Computed values

1. monoclinic Nb1 O6 Sc1 Sr2 (space group C2/m, #12), CB electrons: r2SCAN with spin–orbit coupling Seebeck coefficient at 300 K (doping 1e+18 per cm³) -562 μV/K, Seebeck coefficient at 300 K (doping 1e+19 per cm³) -367 μV/K, Seebeck coefficient at 300 K (doping 1e+20 per cm³) -196 μV/K, Seebeck coefficient at 300 K (doping 1e+21 per cm³) -91 μV/K
2. CaCu2SiSe4 (space group I-42m): r²SCAN strongest infrared line 403 cm-1, strongest infrared line's intensity 568 km/mol, total infrared intensity 1818 km/mol, highest polar longitudinal frequency 435 cm-1
3. monoclinic F5 Fe6 O7 (space group C2, #5): r2SCAN+U vibrational free energy (50 K) 63 meV/atom, vibrational free energy (100 K) 62 meV/atom, vibrational free energy (200 K) 54 meV/atom, vibrational free energy (298 K) 38 meV/atom, vibrational free energy (600 K) -48 meV/atom, vibrational free energy (1000 K) -217 meV/atom
4. hexagonal Ru3 W1 (space group P63/mmc, #194): PBEsol with spin–orbit coupling superconducting temperature at other mu star (0.10) 7.8 K, superconducting temperature at other mu star (0.16) 4.1 K